formula  space group  functional  Sr 4d contribution to N(E_F) in states per eV per Sr atom  Ca 3d contribution to N(E_F) in states per eV per Ca atom  Pd 4d contribution to N(E_F) in states per eV per Pd atom  Ge 4s contribution to N(E_F) in states per eV per Ge atom  Ge 4p contribution to N(E_F) in states per eV per Ge atom
SrCaPd5Ge2  P4/mmm  r2SCAN meta-GGA  0.30  0.39  0.24  0.052  0.58